## Mg6CoSn2 [P-62m]
v2-sregTM results
density of states within about 0.4 eV of the Fermi level: 0.457 states/eV per atom

## bcc Fe [Im-3m], W substituting for Fe, 1 in 32
r2SCAN+rVV10 results
density of states within about 0.4 eV of the Fermi level: 0.716 states/eV per atom
spin polarisation near the Fermi level: -46.02 %
net spin moment of the cell: 77.62 μB
largest spin moment on one atom: 2.772 μB

## YPt4Ga2Al [R-3m, No. 166], substitutional In impurity at the Al site (In_Al), 1 of 4 replaced
GGA-PBEsol results
density of states within about 0.4 eV of the Fermi level: 0.306 states/eV per atom

## TaW2S6 [Cm, No. 8], substitutional P impurity at the S site (P_S) (site 1 of 6), 1 of 30 replaced
r2SCAN+D3(BJ) results
remark: doubtful: the average over energy may be far from the value at the Fermi level itself, and can even change the other way
density of states within about 0.4 eV of the Fermi level: 0.309 states/eV per atom